Relaxed structures from a DFT study of the reaction CH3* → CH2* + H* on Si-terminated TaSi2(10-12) precovered with 7.9 CH3 per nm²

They can include metastable forms and reference structures, such as a clean host or a free molecule. Learned potentials proposed many of the starting structures, and made any amorphous part.

A slab (C12H36Si60Ta27), relaxed in rev-vdW-DF2 with the first 45 atoms held:
135
Lattice="14.3049 0 0 -4.6427 10.6756 0 0 0 25" pbc="T T F"
Si 10.787 1.638 6
Si 6.519 2.264 6.038
Si -0.298 5.197 6
Si 9.74 5.822 6.038
Si 2.923 8.755 6
Si -1.344 9.381 6.038
Si 13.721 0.529 6.488
Si 2.636 4.087 6.488
Si 5.857 7.646 6.488
Ta 8.317 0.564 6.88
Si 4.068 1.101 6.86
Ta 11.538 4.123 6.88
Si 7.289 4.66 6.86
Ta 0.454 7.681 6.88
Si 10.509 8.218 6.86
Ta 0.257 3.004 7.31
Ta 3.478 6.563 7.31
Ta 6.698 10.121 7.31
Ta 1.67 0.107 7.74
Ta 4.891 3.665 7.74
Ta 8.112 7.224 7.74
Si 9.069 3.049 7.759
Si -2.015 6.607 7.759
Si 1.205 10.166 7.759
Si 12.182 1.921 8.132
Si 1.098 5.48 8.132
Si 4.319 9.038 8.132
Si 6.761 2.045 8.581
Si 2.493 2.671 8.62
Si 9.981 5.604 8.581
Si 5.714 6.229 8.62
Si -1.103 9.162 8.581
Si 8.935 9.788 8.62
Si 9.695 0.936 9.069
Si -1.389 4.494 9.069
Si 1.831 8.053 9.069
Si 0.042 1.508 9.442
Si 3.263 5.067 9.442
Si 6.483 8.625 9.442
Ta 4.291 0.971 9.461
Ta 7.512 4.53 9.461
Ta 10.733 8.088 9.461
Ta 10.536 3.411 9.891
Ta -0.548 6.97 9.891
Ta 2.672 10.528 9.891
Ta 11.96 0.516 10.348
Si 5.049 3.469 10.285
Ta 0.878 4.088 10.316
Si 8.278 7.026 10.305
Ta 4.066 7.635 10.254
Si -2.825 10.549 10.301
Si 8.181 2.325 10.67
Si 11.412 5.888 10.676
Si 0.325 9.418 10.693
Si 1.691 6.658 11.143
Si 4.916 10.2 11.121
Si 5.905 6.037 11.171
Si 2.682 2.496 11.297
Si 12.785 3.062 11.256
Si 9.106 9.577 11.373
Si 5.655 1.401 11.738
Si 8.882 4.92 11.719
Si -2.209 8.483 11.85
Ta 0.324 1.391 11.98
Ta 3.534 4.994 11.954
Ta 6.685 8.524 11.955
Si 10.345 1.876 12.198
Si -0.743 5.541 12.171
Si 2.53 9.008 12.214
Ta 3.317 0.248 12.31
Ta 6.534 3.827 12.322
Ta 9.754 7.286 12.378
Ta 7.922 0.853 12.742
Ta 11.127 4.455 12.737
Si 4.352 7.421 12.832
Si 1.167 4.196 12.934
Ta 0.126 8.019 12.914
Si 12.115 0.197 13.127
Si 4.198 2.808 13.239
Si 7.398 6.279 13.213
Si -3.67 9.918 13.309
Si 0.955 10.397 13.523
Si 8.806 3.166 13.603
Si -2.271 6.746 13.716
Si 4.951 9.704 13.677
Si 2.173 6.494 13.756
H 11.782 2.8 14.206
Si -0.024 2.614 14.27
H -1.708 4.453 14.469
H 9.378 7.308 14.565
C 12.579 3.374 14.733
H 7.637 0.887 14.828
C 8.422 6.734 14.79
C 6.585 0.46 14.993
C 12.159 0.318 15.063
C 4.011 2.654 15.144
C 0.207 8.138 15.233
C -3.622 9.721 15.212
H 7.818 7.468 15.347
H 8.723 5.912 15.449
H 7.546 9.959 15.435
H 11.251 0.796 15.457
H 13.032 0.839 15.465
H 6.053 1.275 15.492
H 3.812 1.64 15.52
H 3.194 3.317 15.452
C 9.205 3.422 15.477
H -2.578 9.51 15.494
H 4.934 3.04 15.605
H 3.525 5.542 15.636
C 2.58 6.099 15.587
C -2.388 6.581 15.638
H 1.144 8.541 15.645
H -0.599 8.799 15.594
H 10.043 8.933 15.628
C 4.886 9.254 15.553
H 9.946 4.197 15.722
H 0.069 7.163 15.719
H 2.131 10.324 15.71
H -3.899 10.674 15.672
H 12.334 3.332 15.806
H 5.678 8.54 15.826
H 3.918 8.774 15.763
H 9.591 2.463 15.855
H 10.952 6.132 15.912
C 0.73 2.444 16.019
H 8.27 3.654 16.011
H 1.781 5.498 16.046
H -1.587 5.926 16.011
H 1.675 1.895 16.055
H 2.684 7.019 16.18
H -2.294 7.539 16.161
H 4.971 10.144 16.195
H 0.9 3.451 16.436
H 0.013 1.942 16.689
